Calculations on GeH4 adsorbed on W(110), with half a layer of O in threefold hollows (2×1) (coverage 0.88 per nm², reacted: split into GeH3 (on W) and H (on W), 1 Ge-H bond opened) with rev-vdW-DF2 (remark: not checked against measurements; other products may be lower) yield a reactive adsorption energy E_ads vs. gas-phase adsorbate (more negative = stronger binding) of -1.48 eV. With PBEsol on r²SCAN geometries, we obtain for Re substituting for Ni in amorphous Ni60Nb40 (avg. over sites) (remark: not checked against measurements; a learned potential made the glass; only 2 sites gave a value; sites were chosen for an easy hop of the host's atom) an attractive interaction energy with a neighbouring Ni vacancy (negative if repulsive) of 0.08 eV and a migration energy for exchange with a neighbouring Ni vacancy of 0.24 eV. With hybrid DFT (HSE06), we obtain for B on Si's site next to P on Si's site in alpha-quartz SiO2 in P3221 (net spin 1 μB at charge +1 and 0 μB at charge 0, in a metastable form at charge 0) (remark: such barriers missed their lab check, and real ones can be far lower) a hole capture barrier E_b (classical, CCD, initial charge state q = 0) of 0.02 eV and a Marcus activation energy for hole capture by the defect in charge state 0 of 0.04 eV. Calculations on Zn substituting for W in amorphous W50Si20N30 (avg. over sites) with DFT (r2SCAN) (remark: not checked against measurements; a learned potential made the glass; only 2 sites gave a value; sites were chosen for an easy hop of the host's atom) yield a migration energy for exchange with a neighbouring W vacancy of 0.34 eV. With RPBE//rev-vdW-DF2, we obtain for the reaction Rh(CH2CHCH2)(CO)2* → Rh(CH2CHCH2)(CO)* + CO* on Si-terminated MnP-type RhSi(011) (axes b < a < c) precovered with 7.6 I per nm² (surface cell area 1.58 nm²) a transition-state energy relative to the gas-phase reactant of 1.52 eV. With r²SCAN+rVV10, we obtain for Ca-doped wurtzite ZnO with Ca on 25% of cation sites ((0001) epitaxial film, biaxial strain of -3%, alloy modelled by one Zn36Ca12O48 SQS, spatially uniform P reversal passing through hexagonal BN-like layers) a mean anion displacement relative to the cations of 1.370 angstrom and a mean effective charge of an anion over its switching displacement of -1.95 e. Calculations on a vanadium substitutional on Sn in rutile SnO2 (net magnetization 1 μB (q = +2), 0 μB (q = +1)) with hybrid DFT (HSE06) yield a mass-weighted lattice relaxation ΔQ between the +2 and +1 charge states of 3.72 amu^½ Å and a largest atomic displacement between the +2 and +1 charge states of 0.27 angstrom. With DFT (r2SCAN), we obtain for an O atom (bonded to 3 Ga at 1.88 to 1.96 Å) in amorphous In-Ga oxide (In:Ga = 1:2) (defect-free, quenched sample 5) (remark: such values missed their lab check; a learned potential made the glass) a ¹⁷O quadrupole coupling constant (C_Q) of 4.57 MHz and a quadrupole asymmetry parameter η of 0.46. Calculations on the reaction CoCp(CO)2* → Co(cyclo[CCHCHCHCH])(CO)2* + H* on Co/Si-terminated CoSi(100) precovered with 20.5 Co per nm² (surface cell area 1.56 nm²) with r²SCAN+rVV10//rev-vdW-DF2 (remark: the same calculation in rev-vdW-DF2 missed its lab check on clean surfaces' barriers; the energy of spin polarization is rev-vdW-DF2's; a pose with a barely broken bond is lower; an adsorbate's ring lies on the surface, and has nearly left its metal; an adsorbed state may be short-lived; it may split as it lands; the slab's lower magnetic state isn't used) yield a reaction barrier measured from the adsorbed reactant of 0.37 eV. Calculations on interphase-boundary diffusion of H along coincidence-matched Mo(110)/Ti-terminated TiN(111) (14:13 supercell match, relative rotation 0.8°, with the strain (0.2% and -2.7%) applied to TiN) with RPBE (remark: the same calculation in r2SCAN missed its lab check; an idealized interface) yield a ΔE for moving the solute from its most stable bulk Mo site to the segregation site (negative = downhill) of -0.96 eV. With rev-vdW-DF2, we obtain for the reaction Ni(CH2CHCH2)(Cp)* → Ni(cyclo[CCHCHCHCH])(CH2CHCH2)* + H* on Ni/Si-terminated NiSi(010) (axes b < a < c) (remark: this method puts whole depositions too far uphill; an adsorbate's ring lies on the surface, and has nearly left its metal) a ΔE_r (each adsorbed species calculated separately) of -0.65 eV. With PBEsol ΔSCF on r²SCAN+rVV10 geometries, we obtain for a surface Ti atom (bonded to 6 Si, and to O, Cl and Mo of the adsorbate; 0.1 Å above the adsorbate-free surface's top heavy atom) beside reacted MoOCl4 (split into Cl2Mo (on Si and Ti), O (on Si and Ti) and 2 × Cl (on Ti)) on bare C54-TiSi2(001) (coverage 0.64 per nm²) (remark: its lab check passed, but had no case like this; the thin slab distorts; the surface is metastable, as it has a lower form; other products may be lower) a binding energy offset of the titanium 2p3/2 photoemission peak from the substrate's own peak of 0.72 eV.